r²SCAN+rVV10 gives Ba$_{2}$O$_{6}$SbSn (001) in P4/mmm, tetragonal a specific surface energy of 0.84 J/m^2. r²SCAN+rVV10 predicts that the (111) surface of KZnInSbAs in Pnma has a specific surface energy of 0.61 J/m^2.